Calculated properties

LAK on r2SCAN geometries run on a-InZnO (In:Zn = 5:1), In atom (bonded to 5 O; 3.45 Å from the defect) at interstitial H (charge +1; as a hydroxyl; nearest metals In at 2.6 Å, In at 2.6 Å, In at 2.6 Å, In at 2.8 Å and In at 3.4 Å) (remark: such values missed their lab check, which had only other elements; a learned potential made the glass) finished: ¹¹⁵In quadrupole coupling C_Q (eQV_zz/h) = 177 MHz
rev-vdW-DF2 run on 4H-SiC(0001) surface with each topmost Si atom terminated by one OH group, band of the C-H stretch of CH3 bonded to N (one mode per cell) at the reacting site after the step O-H* + Hf(NMe2)4 → O-Hf(NMe2)3* + HNMe2, 1.0 nm² cell (remark: not checked against measurements; an idealized termination; the product may have lower forms) finished: surface-normal component of the infrared intensity per cell = 0.7 km/mol
LAK ΔSCF on r2SCAN geometries run on metal-insulator-metal stack (amorphous HfO2, TaN(001) electrodes, O excess of 4.8 atoms/nm²), Hf atom (bonded to 6 O at 1.98 to 2.28 Å; bonded to the added O; 3.0 Å into the amorphous HfO2 from the electrode's outer plane) at interstitial O (1.9 Å into the amorphous HfO2 from the electrode's outer plane) in a stack (remark: atoms' shifts narrowly missed their lab check; one small model of the interface; the stack has a lower, rebuilt form; includes a wider rearrangement of the stack; a final state screened by an electron from the metal, up to 1 eV under the poorly screened one; the oxide's binding energies are probably too high) finished: ΔBE (Hf 4f, Fermi-referenced solid minus vacuum-referenced HfF4 gas) = -8.02 eV
r2SCAN ΔSCF on r2SCAN+rVV10 geometries run on bare W(110), surface W atom (bonded to H and 10 W; level with the adsorbate-free surface's top heavy atom; one of 2 alike) beside the adsorbed product of the step H2O → OH* + H* (H2O dissociates at a bond to H), coverage 0.88 per nm² (remark: its lab check passed, but had no case like this; the product may have lower forms) finished: W 4f7/2 BE (vs. E_F, one-point calibration to experiment) = 31.17 eV, XPS chemical shift of W 4f7/2 from the substrate component = -0.22 eV, initial-state component of the W 4f7/2 binding energy shift with respect to the substrate line = -0.08 eV, ΔBE_final(W 4f7/2) vs. substrate peak = -0.14 eV
r2SCAN+rVV10 run on Nb_n cluster (n = 3) on silylated α-cristobalite SiO2(101) (OSiMe3 coverage 2.4 nm⁻², OH coverage 2.4 nm⁻²), unreacted with the surface (remark: this method missed its lab check; may include a change of the surface itself; an atom lies within the surface; the two forms lie at unlike depths, so it's no preference of shape; rests on an intact structure that is metastable against reacting with the surface; the heaped form may be barely stable, or a saddle) finished: relative energy of the upright or heaped isomer with respect to the flat-lying isomer = 0.22 eV
HSE06 ΔSCF on r2SCAN+rVV10 geometries run on chlorinated α-Al2O3(0001) surface holding 5.1 bridging OH and 5.1 terminal Cl per nm², surface Al atom (bonded to 3 O, H and Cl; 1.9 Å below the adsorbate-free surface's top heavy atom) beside the adsorbed product of the step O-H* + SiH2(NEt2)2 → O-SiH2(NEt2)* + HNEt2, coverage 0.73 per nm² (remark: its lab check passed, but had no case like this; its calibration, in a metal, may not carry over; the product may have lower forms) finished: Al 2p3/2 BE (vs. E_vac of the adsorbate-free surface, one-point calibration to experiment) = 81.44 eV
transition-state theory on r2SCAN+rVV10 run on one H atom adsorbed on a monolayer of h-BN (remark: this method missed its lab check on barriers; the prefactor is assumed, and may be tenfold off; only a scale, as the barrier is under 3 kT) finished: Γ_hop per path in the easiest direction at 25 °C = 6.2e+12 s⁻¹, Γ_hop per path in the easiest direction at 100 °C = 7.8e+12 s⁻¹, Γ_hop per path in the easiest direction at 250 °C = 1.1e+13 s⁻¹, Γ_hop per path in the easiest direction at 400 °C = 1.4e+13 s⁻¹
HSE06 on r2SCAN+rVV10 geometries run on HfO2 (polar orthorhombic Pca2₁) doped with La on 6.25% of the cation sublattice and charge-balanced by vacancies on 1.56% of O sites, (001) film at 0% biaxial strain, one quasi-random Hf30La2O63 cell, lowest unconstrained path found for polarization reversal in 32 formula units finished: calculated bandgap energy (at the transition state) = 4.81 eV
DFT (r2SCAN) run on a-InGaO (In:Ga = 1:5), O atom (bonded to 3 Ga; 2.43 Å from the defect) (the lower in coupling of 2 such) at an O vacancy (charge +2; the missing O was bonded to 1 In and 2 Ga; nearest metals Ga at 2.2 Å, Ga at 2.4 Å, Ga at 2.8 Å, Ga at 2.8 Å and In at 2.9 Å) (remark: such values missed their lab check; a learned potential made the glass; the sign means little, as η is near 1) finished: ¹⁷O QCC (C_Q) = -5.68 MHz, quadrupolar asymmetry parameter η_Q = 0.90
transition-state theory on PBEsol with r2SCAN+rVV10's prefactor run on stepped Pt(100) surface with a single Sb adatom at a close-packed step (remark: the same calculation in r2SCAN+rVV10 missed its lab check on barriers) finished: k_terrace per path for hopping (T = 25 °C) = 1.1e-08 s⁻¹, k_terrace per path for hopping (T = 100 °C) = 0.00014 s⁻¹, k_terrace per path for hopping (T = 250 °C) = 6.5 s⁻¹, k_terrace per path for hopping (T = 400 °C) = 2500 s⁻¹
DD-r2SCAN run on antiferrodistortive SrTiO3, point defect Hg_Ti, net spin 1 μB at charge -1 and 0 μB at charge -2 (remark: one charge is never the lowest (negative U); depends on the cell's size; may include a distortion of the host itself; such values missed their lab check) finished: vertical emission energy for recombination of a conduction band electron with the defect in charge state -1 = 1.43 eV, vertical photoionization energy for electron emission from charge state -2 = 3.49 eV, vertical PL energy, valence band hole captured by the defect at q = -2 = 0.26 eV, vertical excitation energy from the VBM to the defect level, initial charge state -1 = 2.32 eV
r2SCAN on HSE06 geometries run on HfZrO4 (Pc), F on O's site next to Sc on Hf's site, polar orthorhombic phase, Hf and Zr in alternate (001) planes, charge +1, spin 1/2, on the O site with 2 Hf and 1 Zr at a mean 2.11 Å, about C1 symmetry, nucleus: Sc with 6 O at 2.07 to 2.25 Å and 1 F at 2.15 Å, part of the defect, 2.25 Å from the atom with the most spin (remark: a lower, rearranged state exists) finished: spin-up minus spin-down electron count in the atom's Voronoi cell = -0.009 electrons
transition-state theory on r2SCAN+rVV10 with PBEsol's prefactor run on P/Ru(10-10) (single adatom) (remark: this method missed its lab check on barriers; the program warned about an electronic state; the slab's magnetism may be an artefact) finished: surface-diffusion hop rate per path, second-lowest-barrier direction, 25 °C = 4.1e-09 s⁻¹, surface-diffusion hop rate per path, second-lowest-barrier direction, 100 °C = 7.1e-05 s⁻¹, surface-diffusion hop rate per path, second-lowest-barrier direction, 250 °C = 4.7 s⁻¹, surface-diffusion hop rate per path, second-lowest-barrier direction, 400 °C = 2200 s⁻¹
harmonic transition-state theory on optB88-vdW//rev-vdW-DF2 run on H abstraction from adsorbed Rh(acac)3, giving Rh(CH3C(O)CHC(CH2)O)(acac)2* and H*, on rhodium(211) bearing an H precoverage of 10.1 nm⁻², 1.78 nm² cell, acac: acetylacetonate (remark: the same calculation in rev-vdW-DF2 missed its lab check on clean surfaces' barriers; any barrier to entering the layer is left out; may be too fast, as any rise to the separated fragments isn't counted) finished: log10 of the reactive sticking coefficient at 300 °C, neglecting site blocking by the layer = 0.0
DFT (r2SCAN) run on regular Ge-Ge bond near the Ge(001)/GeO2 interface (nitrided GeO2), 1.1 Å into the Ge from interface 2, at a site bonded to 3 Ge + 1 N, Fermi level at the VBM of Ge (remark: one site in one model; not checked against measurements) finished: E_f(+2) vs. as-built neutral site = 1.45 eV, E_f(0) vs. as-built neutral site = 0.00 eV
TASK on r2SCAN+rVV10 geometries run on Ir(111)/Pca2_1-Hf0.5Zr0.5O2(111)/Ir(111) junction in short circuit, 6 cation planes thick, ordered alloy, fcc Ir strained to fit the film, abrupt single-domain model, polarization counted from cubic fluorite, with 1/2 O added for each outermost cation at its top interface, polarized toward the top interface (remark: not checked against measurements) finished: out-of-plane electric field E_z inside the film (negative if antiparallel to P) = 3.4 MV/cm